Simulation summary

At the CCSD(T)//ωB97X-D3(BJ) level, the CoH2⁺ (rearranged) + Cl + 2e⁻ channel in the electron ionization of gas-phase CoH2Cl (remark: not checked against measurements; some of this molecule's thresholds have a large triples correction; a ground state's spin is unsure; a species has a lower, rearranged form) shows a thermodynamic threshold (T = 0 K) of 10.08 eV.
At the ωB97M-V//ωB97X-D3(BJ) level, dissociative ionization of gaseous PbF3 into PbF2 + F⁺ + 2 e⁻ by electron impact (remark: not checked against measurements) shows a thermodynamic threshold (T = 0 K) of 18.87 eV.
According to B2GP-PLYP-D3(BJ)//ωB97X-D3(BJ), the gas-phase dissociative ionization e⁻ + Si3Cl8 → Si(SiCl3)Cl2⁺ + SiCl3 + 2 e⁻ (parent molecule: octachlorotrisilane) (remark: not checked against measurements) has a thermodynamic threshold (T = 0 K) of 10.74 eV.
At the PBE0-D3(BJ)//ωB97X-D3(BJ) level, the process e⁻ + Ta(NH2) → Ta⁻ + NH2 (DEA, gas phase) (remark: not checked against measurements; an atom's spin-orbit lowering may be too small) shows a thermodynamic threshold (T = 0 K) of 3.84 eV.
At the B2GP-PLYP-D3(BJ)//ωB97X-D3(BJ) level, the gas-phase dissociative electron attachment e⁻ + PCl2(SMe) → PCl(SMe) + Cl⁻ (remark: not checked against measurements) shows a thermodynamic threshold (T = 0 K) of -0.28 eV.
At the r2SCAN-D4//ωB97X-D3(BJ) level, the gas-phase dissociative electron attachment e⁻ + SnMe3(Me-amd) → SnMe2(Me-amd) + CH3⁻ (Me-amd: N,N'-dimethylacetamidinato) (remark: not checked against measurements) shows a thermodynamic threshold (T = 0 K) of 2.69 eV.
According to r2SCAN-D4//ωB97X-D3(BJ), the gas-phase ion-pair formation e⁻ + HNEt2 → CH3CH2NHCH2⁺ + CH3⁻ + e⁻ (parent molecule: diethylamine) (remark: not checked against measurements) has a thermodynamic threshold (T = 0 K) of 9.09 eV.
According to B2GP-PLYP-D3(BJ)//ωB97X-D3(BJ), the gas-phase reaction e + HfCl4(CO) → CO⁺ + HfCl4 + 2e (remark: not checked against measurements) has a thermodynamic threshold (T = 0 K) of 14.31 eV.
According to ωB97M-V//ωB97X-D3(BJ), ion-pair production in the gas phase (e + NbO(OH) → Nb(OH)⁺ + O⁻ + e) (remark: not checked against measurements) has a thermodynamic threshold (T = 0 K) of 12.38 eV.
At the PBE0-D3(BJ)//ωB97X-D3(BJ) level, the gas-phase dissociative electron attachment e⁻ + SnMeI2 → SnI2⁻ + CH3 (remark: not checked against measurements) shows a thermodynamic threshold (T = 0 K) of -0.79 eV.
At the B2GP-PLYP-D3(BJ)//ωB97X-D3(BJ) level, the gas-phase dissociative electron attachment e⁻ + Ir(MeCp)(CO) → Ir(CO) + MeCp⁻ (remark: not checked against measurements; a ground state's spin is unsure) shows a thermodynamic threshold (T = 0 K) of 1.62 eV.
At the B2GP-PLYP-D3(BJ)//ωB97X-D3(BJ) level, the capture of a free electron by vapor-phase GeF(OH)2 with dissociation to GeF(OH)⁻ + OH (remark: not checked against measurements) shows a thermodynamic threshold (T = 0 K) of 1.62 eV.
At the PBE0-D3(BJ)//ωB97X-D3(BJ) level, ion-pair production in the gas phase (e + MgH(OH) → Mg(OH)⁺ + H⁻ + e) (remark: not checked against measurements) shows a thermodynamic threshold (T = 0 K) of 9.75 eV.
At the B2GP-PLYP-D3(BJ)//ωB97X-D3(BJ) level, the gas-phase ion-pair formation e⁻ + HfHCl3 → HfCl3⁺ + H⁻ + e⁻ (remark: not checked against measurements) shows a thermodynamic threshold (T = 0 K) of 10.44 eV.
At the r2SCAN-D4//ωB97X-D3(BJ) level, the gas-phase dissociative ionization e⁻ + SiCl2(NCMe) → SiCl2 + MeCN⁺ + 2 e⁻ (NCMe: acetonitrile) (remark: not checked against measurements) shows a thermodynamic threshold (T = 0 K) of 12.18 eV.
According to PBE0-D3(BJ)//ωB97X-D3(BJ), ion-pair production in the gas phase (e + BOF2 → BOF⁺ + F⁻ + e) (remark: not checked against measurements) has a thermodynamic threshold (T = 0 K) of 12.89 eV.